{"formula": "CaSnTe2", "sg": "P4/mmm", "xc": "DFT (LDA)", "Hill shear modulus [GPa]": 26.47, "polycrystalline Young's modulus (Hill) [GPa]": 67.14, "c11 [GPa]": 85.16, "c12 [GPa]": 47.96, "c13 [GPa]": 10.45}
{"formula": "tetragonal TiZrBi", "sg": "I4/mmm", "xc": "PET-OMAD-S (machine-learned potential)", "Hill shear modulus [GPa]": 35.21, "polycrystalline Young's modulus (Hill) [GPa]": 93.52, "c11 [GPa]": 114.9, "c12 [GPa]": 69.26, "c13 [GPa]": 70.40, "c33 [GPa]": 184.8}
{"formula": "Ca2AuP", "sg": "Fm-3m", "xc": "DFT-PBEsol", "Hill shear modulus [GPa]": 35.47, "polycrystalline Young's modulus (Hill) [GPa]": 89.11, "c11 [GPa]": 131.2, "c12 [GPa]": 25.73, "c44 [GPa]": 27.07}
{"formula": "tetragonal Ti3MoRu2", "sg": "P4/mmm", "xc": "PET-OMat-S (machine-learned potential)", "Hill shear modulus [GPa]": 73.03, "polycrystalline Young's modulus (Hill) [GPa]": 194.8, "c11 [GPa]": 326.5, "c12 [GPa]": 141.6, "c13 [GPa]": 125.9, "c33 [GPa]": 319.8}
{"formula": "tetragonal AlNbPt2", "sg": "P4/mmm", "xc": "PET-OMAD-S (machine-learned potential)", "Hill shear modulus [GPa]": 85.23, "polycrystalline Young's modulus (Hill) [GPa]": 225.8, "c11 [GPa]": 325.4, "c12 [GPa]": 124.5, "c13 [GPa]": 188.4, "c33 [GPa]": 284.6}
{"formula": "cubic Ag3Ga", "sg": "Pm-3m", "xc": "PET-OMAD-S (machine-learned potential)", "Hill shear modulus [GPa]": 22.10, "polycrystalline Young's modulus (Hill) [GPa]": 61.71, "c11 [GPa]": 116.8, "c12 [GPa]": 90.76, "c44 [GPa]": 31.50, "Voigt-Reuss-Hill Poisson ratio ν_VRH": 0.397}
{"formula": "orthorhombic Cu2GeSSe2", "sg": "Cmc21", "xc": "DFT-PBEsol", "Hill shear modulus [GPa]": 30.79, "polycrystalline Young's modulus (Hill) [GPa]": 81.14, "Voigt-Reuss-Hill Poisson ratio ν_VRH": 0.318, "longitudinal wave velocity of the polycrystalline aggregate [km s⁻¹]": 4.622, "polycrystalline transverse sound velocity [km s⁻¹]": 2.389, "Θ_D (elastic) [K]": 293.4}
{"formula": "tetragonal Ba4MgZn", "sg": "P4/mmm", "xc": "SevenNet-0 (machine-learned potential)", "Hill shear modulus [GPa]": 6.05, "polycrystalline Young's modulus (Hill) [GPa]": 15.73, "c11 [GPa]": 22.80, "c12 [GPa]": 5.37, "c13 [GPa]": 9.05, "c33 [GPa]": 25.90}
{"formula": "Ba4SSe3", "sg": "P4/mmm", "xc": "PET-OMAD-S (machine-learned potential)", "Hill shear modulus [GPa]": 21.20, "polycrystalline Young's modulus (Hill) [GPa]": 53.97, "c11 [GPa]": 66.20, "c12 [GPa]": 38.49, "c13 [GPa]": 13.77, "c33 [GPa]": 91.50}
{"formula": "tetragonal Al5P4As", "sg": "I-4m2", "xc": "GFN1-xTB (tight binding)", "Hill shear modulus [GPa]": 36.16, "polycrystalline Young's modulus (Hill) [GPa]": 92.38, "c11 [GPa]": 125.2, "c12 [GPa]": 28.84, "c13 [GPa]": 53.43, "c33 [GPa]": 100.7}
{"formula": "orthorhombic AlB3As2P2", "sg": "Fmm2", "xc": "DFT (LDA)", "Hill shear modulus [GPa]": 100.8, "polycrystalline Young's modulus (Hill) [GPa]": 240.2, "maximum zone-centre vibrational frequency of the computational cell [cm^-1]": 715.5, "excess enthalpy over a mechanical mixture of P-4m2 B2AsP and P-4m2 Al2AsP [meV atom⁻¹]": 176.2, "Voigt-Reuss-Hill Poisson ratio ν_VRH": 0.191, "theoretical Vickers hardness (H_v, empirical model) [GPa]": 15.23}
{"formula": "tetragonal InGe2NbO8", "sg": "I-4m2", "xc": "DFT-PBEsol", "Hill shear modulus [GPa]": 77.38, "polycrystalline Young's modulus (Hill) [GPa]": 206.2, "c11 [GPa]": 342.1, "c12 [GPa]": 89.89, "c13 [GPa]": 143.5}
{"formula": "PbSi3O8", "sg": "P2/m", "xc": "DFT (r2SCAN)", "Hill shear modulus [GPa]": 143.6, "polycrystalline Young's modulus (Hill) [GPa]": 361.7, "Voigt-Reuss-Hill Poisson ratio ν_VRH": 0.260, "longitudinal wave velocity of the polycrystalline aggregate [km s⁻¹]": 8.365, "polycrystalline transverse sound velocity [km s⁻¹]": 4.766}
{"formula": "tetragonal BaSrPF", "sg": "P4/nmm", "xc": "PET-MAD-S 1.6 (machine-learned potential)", "Hill shear modulus [GPa]": 8.43, "polycrystalline Young's modulus (Hill) [GPa]": 23.47, "c11 [GPa]": 67.71, "c12 [GPa]": 9.13, "c13 [GPa]": 33.53, "c33 [GPa]": 40.50}
{"formula": "trigonal SnGe7Si4", "sg": "P3m1", "xc": "GFN1-xTB (tight binding)", "Hill shear modulus [GPa]": 27.67, "polycrystalline Young's modulus (Hill) [GPa]": 73.40, "c11 [GPa]": 106.6, "c12 [GPa]": 54.51, "c13 [GPa]": 44.21, "c33 [GPa]": 136.4}
{"formula": "cubic K2TiTeO6", "sg": "Fm-3m", "xc": "SevenNet-0 (machine-learned potential)", "Hill shear modulus [GPa]": 101.6, "polycrystalline Young's modulus (Hill) [GPa]": 246.8, "c11 [GPa]": 287.5, "c12 [GPa]": 72.73, "c44 [GPa]": 97.90, "Voigt-Reuss-Hill Poisson ratio ν_VRH": 0.215}
{"formula": "tetragonal SrAuCuGe2", "sg": "I-4m2", "xc": "PET-OMat-S (machine-learned potential)", "Hill shear modulus [GPa]": 23.73, "polycrystalline Young's modulus (Hill) [GPa]": 63.50, "c11 [GPa]": 114.9, "c12 [GPa]": 18.41, "c13 [GPa]": 54.46, "c33 [GPa]": 109.8}
{"formula": "NaCl-type SnAs", "case": "at 1 GPa", "xc": "PET-OMAD-S (machine-learned potential)", "Hill shear modulus [GPa]": 30.18, "polycrystalline Young's modulus (Hill) [GPa]": 79.68, "c11 [GPa]": 144.5, "c12 [GPa]": 38.65, "c44 [GPa]": 20.33, "Voigt-Reuss-Hill Poisson ratio ν_VRH": 0.320}
{"formula": "Ta2W3Ru4", "sg": "P-3m1", "xc": "MACE-MPA-0 (machine-learned potential)", "Hill shear modulus [GPa]": 33.79, "polycrystalline Young's modulus (Hill) [GPa]": 96.99, "c11 [GPa]": 356.8, "c12 [GPa]": 230.0, "c13 [GPa]": 174.3, "c33 [GPa]": 378.4}
{"formula": "In5AlSb4As2", "sg": "P3m1", "xc": "PET-MAD-S 1.6 (machine-learned potential)", "Hill shear modulus [GPa]": 22.38, "polycrystalline Young's modulus (Hill) [GPa]": 58.12, "c11 [GPa]": 78.26, "c12 [GPa]": 33.85, "c13 [GPa]": 27.81, "c33 [GPa]": 98.20}
{"formula": "orthorhombic GaAl2BSb4", "sg": "Amm2", "xc": "PET-OMAD-S (machine-learned potential)", "Hill shear modulus [GPa]": 29.93, "polycrystalline Young's modulus (Hill) [GPa]": 76.37, "Voigt-Reuss-Hill Poisson ratio ν_VRH": 0.276, "theoretical Vickers hardness (H_v, empirical model) [GPa]": 4.520, "longitudinal wave velocity of the polycrystalline aggregate [km s⁻¹]": 4.405, "polycrystalline transverse sound velocity [km s⁻¹]": 2.451}
{"formula": "Sn11C", "sg": "P3m1", "xc": "MACE-MPA-0 (machine-learned potential)", "Hill shear modulus [GPa]": 11.50, "polycrystalline Young's modulus (Hill) [GPa]": 31.53, "c11 [GPa]": 55.31, "c12 [GPa]": 36.45, "c13 [GPa]": 28.63, "c33 [GPa]": 68.97}
{"formula": "tetragonal LuCuOTe", "sg": "P4/nmm", "xc": "SevenNet-0 (machine-learned potential)", "Hill shear modulus [GPa]": 25.24, "polycrystalline Young's modulus (Hill) [GPa]": 68.52, "c11 [GPa]": 137.4, "c12 [GPa]": 60.09, "c13 [GPa]": 54.07, "c33 [GPa]": 113.1}
{"formula": "LiAlI4", "sg": "I-4", "xc": "PET-OMat-S (machine-learned potential)", "Hill shear modulus [GPa]": 2.48, "polycrystalline Young's modulus (Hill) [GPa]": 6.08, "c11 [GPa]": 5.65, "c12 [GPa]": 1.08, "c13 [GPa]": 3.84, "c33 [GPa]": 8.07}